Computed values

Q: What does DFT (r2SCAN) give for GaIn$_3$Te$_2$Se$_2$ [No. 5] (-1.6% uniaxial strain along [001])?
A: The longest distance from In to its first shell of neighbours is 4.615 Å and the mean transverse strain is 0.648 %.

Task: estimate the DFT-PBEsol result for Ga$_2$InN$_3$ [No. 8] (-1% uniaxial strain along [010]).
Answer: longest distance from In to its first shell of neighbours 2.158 Å and mean transverse strain 0.264 %

Task: estimate the DFT-PBE result for Ga$_9$In$_2$YN$_{12}$ [No. 1] (+3% biaxial strain in the (010) plane).
Answer: longest distance from In to its first shell of neighbours 2.225 Å and strain normal to the (010) plane -2.106 %

Task: estimate the DFT (LDA) result for Al$_2$Ga$_3$InN$_6$ [No. 8] (-1.5% biaxial strain in the (001) plane).
Answer: longest distance from In to its first shell of neighbours 2.100 Å and strain normal to the (001) plane 1.209 %

Task: estimate the DFT-PBE result for InScY$_2$N$_4$ [No. 47].
Answer: longest distance from In to its first shell of neighbours 2.471 Å

Q: What does DFT-PBEsol give for GaYInScN$_4$ [No. 10] (-0.8% uniaxial strain along [100])?
A: The longest distance from In to its first shell of neighbours is 2.432 Å and the mean transverse strain is 0.177 %.

Task: estimate the DFT (r2SCAN) result for In4Ga3As3Sb4 [Cm] (at 1.5 GPa).
Answer: longest distance from In to its first shell of neighbours 2.805 Å and change in volume -2.668 %

Q: What does DFT-PBE give for In$_7$P$_3$Sb$_4$ [No. 44] (-0.5% uniaxial strain along [100])?
A: The longest distance from In to its first shell of neighbours is 2.832 Å and the mean transverse strain is 0.152 %.

Task: estimate the DFT (r2SCAN) result for InPO4 [Pnma] (-1.2% uniaxial strain along [010]).
Answer: longest distance from In to its first shell of neighbours 2.278 Å and mean transverse strain 0.308 %

Task: estimate the DFT (r2SCAN) result for InAlGa2N3P [Pm] (-2% biaxial strain in the (001) plane).
Answer: longest distance from In to its first shell of neighbours 2.383 Å and strain normal to the (001) plane 1.557 %

Q: What does DFT (r2SCAN) give for ordered Sc$_{0.8}$In$_{0.2}$N [No. 12] (+2% biaxial strain in the (001) plane)?
A: The longest distance from In to its first shell of neighbours is 2.372 Å and the strain normal to the (001) plane is -1.151 %.

Task: estimate the DFT-PBE result for ordered Sc$_{0.875}$In$_{0.125}$N [No. 12] (-0.5% biaxial strain in the (010) plane).
Answer: longest distance from In to its first shell of neighbours 2.324 Å and strain normal to the (010) plane 0.248 %

Task: estimate the DFT-PBEsol result for InSc$_2$N$_3$ [No. 12] (+1.5% uniaxial strain along [001]).
Answer: longest distance from In to its first shell of neighbours 2.350 Å and mean transverse strain -0.327 %

Task: estimate the DFT (LDA) result for In$_4$PAs$_2$Sb [No. 6] (-3% uniaxial strain along [010]).
Answer: longest distance from In to its first shell of neighbours 2.763 Å and mean transverse strain 0.837 %

Q: What does DFT (r2SCAN) give for In$_3$NP$_2$ [No. 6] (-2.4% biaxial strain in the (001) plane, other dimensions held) (remark: doubtful: the result may have an error that comes from the set-up or the analysis)?
A: The longest distance from In to its first shell of neighbours is 2.540 Å.

Task: estimate the DFT-PBEsol result for In$_2$B$_2$P$_3$As [No. 25] (+1.5% biaxial strain in the (100) plane).
Answer: longest distance from In to its first shell of neighbours 2.596 Å and strain normal to the (100) plane -1.665 %

Q: What does DFT-PBEsol give for InGa3O6 [Cm] (+1% biaxial strain in the (010) plane)?
A: The longest distance from In to its first shell of neighbours is 2.212 Å and the strain normal to the (010) plane is -0.615 %.

Q: What does DFT-PBEsol give for In$_2$Ag$_2$Si [No. 8] (at 16 GPa)?
A: The longest distance from In to its first shell of neighbours is 3.005 Å and the change in volume is -14.45 %.

Q: What does DFT (LDA) give for AlGa$_4$InN$_6$ [No. 8] (+1% uniaxial strain along [100])?
A: The longest distance from In to its first shell of neighbours is 2.109 Å and the mean transverse strain is -0.273 %.

Q: What does DFT (r2SCAN) give for InSc$_2$YN$_4$ [No. 25] (+2% biaxial strain in the (001) plane)?
A: The longest distance from In to its first shell of neighbours is 2.419 Å and the strain normal to the (001) plane is -0.983 %.

Q: What does DFT-PBE give for Sn$_5$In$_2$ [No. 12] (+2% uniaxial strain along [100])?
A: The longest distance from In to its first shell of neighbours is 3.960 Å.

Task: estimate the DFT-PBEsol result for AlGaInN$_3$ [No. 36] (+0.5% biaxial strain in the (010) plane).
Answer: longest distance from In to its first shell of neighbours 2.166 Å and strain normal to the (010) plane -0.362 %

Q: What does DFT-PBEsol give for In$_4$PAsSb$_2$ [No. 8] (+2% biaxial strain in the (001) plane)?
A: The longest distance from In to its first shell of neighbours is 2.858 Å and the strain normal to the (001) plane is -1.909 %.

Q: What does DFT (r2SCAN) give for In$_5$CuS$_4$Se$_4$ [No. 35] (-1.5% uniaxial strain along [010])?
A: The longest distance from In to its first shell of neighbours is 2.651 Å and the mean transverse strain is 0.366 %.

Task: estimate the PBE+D3(BJ) result for InS [C2/m] (-0.5% biaxial strain in the (001) plane).
Answer: longest distance from In to its first shell of neighbours 2.769 Å and strain normal to the (001) plane 1.132 %

Q: What does DFT-PBE give for InSc$_2$Y$_9$N$_{12}$ [No. 12] (+1% uniaxial strain along [001])?
A: The longest distance from In to its first shell of neighbours is 2.444 Å and the mean transverse strain is -0.192 %.

Task: estimate the DFT-PBEsol result for AlIn5As6 [Cm] (+1% uniaxial strain along [010]).
Answer: longest distance from In to its first shell of neighbours 2.655 Å and mean transverse strain -0.296 %

Q: What does DFT-PBE give for GaInBSb$_3$ [No. 8] (-1% uniaxial strain along [010])?
A: The longest distance from In to its first shell of neighbours is 2.864 Å and the mean transverse strain is 0.206 %.

Q: What does PBE+D3(BJ) give for InBNSb [No. 8] (at 0.5 GPa)?
A: The longest distance from In to its first shell of neighbours is 2.379 Å and the change in volume is -1.694 %.

Task: estimate the DFT-PBEsol result for AlInCu$_2$O$_4$ [No. 12] (-0.5% biaxial strain in the (001) plane).
Answer: longest distance from In to its first shell of neighbours 2.182 Å and strain normal to the (001) plane 0.439 %

Task: estimate the DFT-PBEsol result for In4Te2SeS [Fmm2] (at 2 GPa).
Answer: longest distance from In to its first shell of neighbours 3.447 Å and change in volume -7.351 %

Task: estimate the DFT-PBEsol result for In2SbCl [Pmn21] (-2% uniaxial strain along [010]).
Answer: longest distance from In to its first shell of neighbours 3.193 Å and mean transverse strain 0.552 %